- CH2OH adsorbed on the Mo(110) surface precovered with 3.6 × 10^14 PF3/cm², 1.12 nm² of surface per periodic cell: rev-vdW-DF2 shortest adsorbate-to-substrate C–Mo bond distance 2.26 angstrom, shortest adsorbate-to-substrate O–Mo bond distance 2.24 angstrom, longest C-H bond length in the adsorbate 1.13 angstrom, r(C–O) within the adsorbate 1.49 angstrom, r(O–H) within the adsorbate 0.98 angstrom